First-principles data

Crystal & Symmetry & Method & Result \\
\hline
Bi$_{2}$Pt$_{4}$Sb$_{2}$Ti$_{3}$ & I$\bar{4}$2m & r2SCAN & C11 172 GPa; C12 105 GPa; C13 101 GPa; C33 166 GPa; C44 51.6 GPa; C66 58.9 GPa \\
Sr2V3O9 & Cc & r²SCAN+U and HSE06 & C44 34.0 GPa; C55 60.1 GPa; C66 27.9 GPa; C15 -17.8 GPa; C25 2.3 GPa; C35 -7.4 GPa \\